Calculated properties

Compound & Symmetry & Functional & Result \\
\hline
YIn(AsO4)2 & I-4m2 & DD-RSH-CAM with spin-orbit coupling & calculated band gap 6.09 eV \\
(11$\bar{2}$3) Bi$_{2}$SbSe surface & R$\bar{3}$m, No. 166 & r2SCAN+rVV10 & surface energy 0.43 J/m2 \\